DFT results

Formula  Case  Theory  Remark  ¹⁷O principal hyperfine coupling constant (smallest in magnitude) [MHz]  Intermediate-magnitude principal value of the ¹⁷O hyperfine tensor [MHz]  Largest-magnitude principal value of the ¹⁷O hyperfine tensor [MHz]  Core contribution to the ¹⁷O Fermi contact term [MHz]
baddeleyite-type hafnium dioxide  complex of F substituting for O and Ba substituting for Hf, charge 0, spin 1/2, on the O site with 3 Hf at a mean 2.08 Å, about C1 symmetry, nucleus: O with 3 Hf at 2.00 to 2.88 Å, 1 O at 2.04 Å and 1 Ba at 2.45 Å, 2.04 Å from the atom with the most spin  hybrid DFT (HSE06)  this charge is never the stable one  5.16  6.81  -213  62.6
monoclinic gallia  complex of Mg substituting for Ga and Fe substituting for Ga, charge -1, spin 5/2, on the Ga site with 6 O at a mean 2.00 Å and the Ga site with 6 O at a mean 2.00 Å, about C1 symmetry, nucleus: O with 2 Ga at 1.83 to 1.93 Å and 1 Fe at 1.99 Å, 1.99 Å from the atom with the most spin  hybrid DFT (HSE06)  -  -9.35  -11.6  -18.0  3.01